First-principles data

InTm2 (No. 194), external pressure of 3 GPa; HSE06 (remark: doubtful: the cells may be in different spin or electronic states, so their differences needn't come from the stated change); net moment: 1.01 μB/atom
Br5NiRb2 (No. 107); MS1; net moment: 0.12 μB/atom
Ni2O4Pb (No. 227); HISS; net moment: 0.57 μB/atom
La2MnNZn (No. 123); r2SCAN; net moment: 0.00 μB/atom
MoS2Se2V (No. 187); LDA; net moment: 0.09 μB/atom
CuIO6Sr (No. 149), +1.5% strain applied along the [1-100] axis; r2SCAN+D4; net moment: 0.22 μB/atom
S4Se2V2Zr (No. 164), (0001)-plane biaxial strain: -2.25%, cell clamped out of plane; rVV10; net moment: 0.22 μB/atom
Ir3O8W (No. 71); TPSS; net moment: 0.02 μB/atom
Zr2MnB4 (Immm); WC; net moment: 0.29 μB/atom
CrRuVZr (No. 99), keeping the TaZrCrRu lattice; WC; net moment: 0.17 μB/atom
MnCo2Ga3 (P4/mmm), -1.2% biaxial strain in the (110) plane; PBEsol; net moment: 0.38 μB/atom
Ga3Rh3Ti3V2W (No. 44); HISS; net moment: 0.67 μB/atom